We ran revTPSS on scandium titanium nitride (Sc<sub>2</sub>Ti<sub>6</sub>N) (Fm-3m) (-3% axial strain in the [001] direction) and found that its density of electronic states g(E) within roughly 0.2 eV on either side of the Fermi level is 1.276 states/eV per atom.

We ran hybrid DFT (HSE06) on BaLaNO (R3m) (-1.6% biaxial strain in the (0001) plane) and found that its length of lattice vector a is 3.731 Å, its c-axis lattice parameter is 19.23 Å, its mass per unit volume is 6.580 g/cm³, its mean distance to the closest neighbouring atom is 2.588 Å, its shortest bond length from La to its first coordination sphere is 2.475 Å and its distance from lanthanum to the furthest atom in its first coordination sphere is 2.674 Å.